First-principles data

At the PBEsol level, YSc2Al2N5 in #8 shows an E_f of -1.6 eV atom⁻¹. At the r2SCAN level, ordered Ge0.25Si0.75 in #63 (-2.25% (001) biaxial strain) shows a theoretical band gap of 0.4 eV.